Computed values

crystal	symmetry	theory	result
CoSb2O6	P-31m, trigonal	r2SCAN+U shifted to the HSE06 gap	direct optical absorption onset E_onset at 1 μm⁻¹ 3.71 eV; theoretical onset–gap separation (E_onset − E_gap) 0.55 eV; direct optical absorption onset E_onset at 10 μm⁻¹ 4.94 eV; absorption coefficient at 589 nm from direct transitions 0.00 per μm; ideal PCE at 0.5 μm absorber thickness (direct transitions only) 0.5 %
La4GaSbO	Cmcm, orthorhombic	r2SCAN+rVV10	average QTAIM charge of La 1.27 e; average QTAIM charge of Ga -1.81 e; average QTAIM charge of Sb -1.85 e; average QTAIM charge of O -1.43 e
NbMnRuSn	F-43m, cubic	r2SCAN meta-GGA	net spin moment 0.0 Bohr magnetons per atom
FeNi6Pd	P4/mmm, tetragonal	r2SCAN meta-GGA	ρλ product along the least favorable axis 9.44 ×10⁻¹⁶ Ω m²; degree of transport spin polarisation 58 %
Nb4NiBi2	I4/mcm, tetragonal	r2SCAN meta-GGA	mean Nb Bader volume 16.6 Å³; mean Ni Bader volume 13.3 Å³; mean Bi Bader volume 29.7 Å³
Ba2Mo3O10	C2/m, monoclinic	r2SCAN+U	electron effective mass for density of states calculations 5.8 m₀; N_c at 300 K 3.5e+20 per cm³; energy offset of the next same-spin conduction band 0.09 eV; hole eff. mass 2.4 m₀; hole DOS effective mass 6.1 m₀; hole effective density of states (Nv) at 300 K 3.8e+20 per cm³
BaIrP	P213, cubic	r2SCAN meta-GGA	bulk modulus B_0 101 GPa
LaMg4	Immm, orthorhombic	r2SCAN meta-GGA	imaginary part of the interband dielectric function at 3 eV 6.8; imaginary part of the interband dielectric function at 5 eV 2.5
CsNdCdTe3	Cmcm, orthorhombic	r2SCAN+rVV10	average QTAIM charge of Cs 0.79 e; average QTAIM charge of Nd 1.78 e; average QTAIM charge of Cd 0.48 e; average QTAIM charge of Te -1.01 e
ZrSnTe4	Cmc21, orthorhombic	r2SCAN+rVV10	hole eff. mass (c direction) 0.23 m₀; hole effective mass along the b axis 0.72 m₀; effective hole mass parallel to a 0.93 m₀
CrNi14Pt	P4/mmm, tetragonal	r2SCAN meta-GGA	theoretical band gap with SOC 0.00 eV
C19H18ClNO	P-1	r2SCAN+rVV10	2p orbital population per C atom (occupied states) 2.8; carbon 2p band centre (filled states only, valence band top at zero) -4.47 eV; 1s orbital population per H atom (occupied states) 0.7; hydrogen 1s band centre (filled states only, valence band top at zero) -5.59 eV; 2p orbital population per O atom (occupied states) 4.7; oxygen 2p band centre (filled states only, valence band top at zero) -3.49 eV
Y5Mg4Ga	P4/mmm, tetragonal	r2SCAN meta-GGA	electric field gradient V_zz at Ga -2.79 ×10²¹ V/m²; EFG asymmetry parameter η at the Ga site 0.00; Ga quadrupolar coupling magnitude 11.6 MHz; frequency of the uppermost Ga NQR line 5.78 MHz
CuSb3(PO4)6	R3	r2SCAN shifted to the HSE06 gap	zero-frequency electronic refractive index 1.73; electronic dielectric constant 2.99; n at 589 nm 1.80; optical anisotropy Δn in the long-wavelength limit 0.011; double refraction for 589 nm light 0.012; V-number 9.5
Zr2Co2Ag	P4/mbm	r2SCAN meta-GGA	free-carrier plasma energy without interband screening 2.92 eV; minimum unscreened plasma energy over polarizations 2.75 eV; lowest plasmon excitation energy 13.69 eV; solar absorptance of an opaque sample 43 %; light transmittance τ_v of a 10 nm layer 19 %; hyperbolic window width 0.00 eV
Cs2KAcBr6	P21/c	r2SCAN+rVV10	formation energy -2.2 eV per atom